Calculated properties

Calculations on Ag2PbSiF8 (P2/m) with DFT-r2SCAN yield an electron effective mass of 0.87 mₑ.

Calculations on Ba2RhTeO6 (R-3m) with DFT-r2SCAN yield an electron effective mass of 2.00 mₑ.